Calculated properties

We ran B3LYP on Zn$_2$Mg$_2$S$_3$Se (P1) (ordered P1 structure with 50% unlike-atom pairs) (remark: doubtful: it includes the strain energy of another functional's geometry) and found that its energy difference ΔE with respect to the Cm arrangement having 58% dissimilar-atom pairs is 11.73 meV/atom.

We ran PET-OMat-S (machine-learned potential) on MgZnTe2 (Cm) (Cm order with 54% unlike pairs) and found that its energy difference ΔE with respect to the Cm arrangement having 58% dissimilar-atom pairs is 2.922 meV/atom.

When ZnCdO$_2$ (Pmc2$_1$) (ordered P1 structure with 67% unlike-atom pairs) is calculated with DFT (LDA) (remark: doubtful: it includes the strain energy of another functional's geometry), the energy difference ΔE with respect to the Cm arrangement having 58% dissimilar-atom pairs is -17.37 meV/atom.